First-principles data

1. hexagonal ordered Ti<sub>2</sub>CS<sub>0.5</sub>Se<sub>0.5</sub> [P-6m2, #187]: DFT-r2SCAN ΔE<sub>f</sub> -1.4 eV/atom
2. Cd4Zn3Te7 [R3m]: SOGGA calculated widest DOS gap near the Fermi level E<sub>F</sub> 0.615 eV, calculated HOMO-LUMO energy gap ΔE<sub>HL</sub> 0.615 eV
3. monoclinic Bi<sub>3</sub>SbS<sub>2</sub>Se<sub>4</sub> [Pm, #6]: r²SCAN+D3(BJ)+SOC calculated band-gap energy 0.2 eV
4. tetragonal VPd<sub>8</sub> [I4/mmm, #139], gold incorporated on the palladium sublattice (Au<sub>Pd</sub>) (next to 10 Pd and 2 V), 1 in 24: DFT-PBEsol substitutional energy 0.1 eV
5. hexagonal CaAl<sub>2</sub>Si<sub>2</sub> [P6<sub>3</sub>/mmc, #194], neutral silicon vacancy defect (v<sub>Si</sub>), 30-atom cell, from the pure elements: MS0 (remark: doubtful: it includes the strain energy of another functional's geometry) formation enthalpy 1.9 eV
6. monoclinic La<sub>2</sub>ScInO<sub>6</sub>(010) surface [P2<sub>1</sub>/c, #14], 8.5 Å film: DFT (LDA) VBM depth below vacuum 6.0 eV
7. tetragonal LaPd<sub>6</sub>Bi [P4/mmm, #123], tin incorporated on the bismuth sublattice (Sn<sub>Bi</sub>), 1 in 4: DFT-PBEsol substitutional energy -1.1 eV
8. rhombohedral Zr<sub>2</sub>ZnGa<sub>3</sub> [R-3m, #166], neutral oxygen interstitial (O<sub>i</sub>), 24-atom cell, from the pure elements: BEEF-vdW (remark: doubtful: it includes the strain energy of another functional's geometry) formation enthalpy -1.4 eV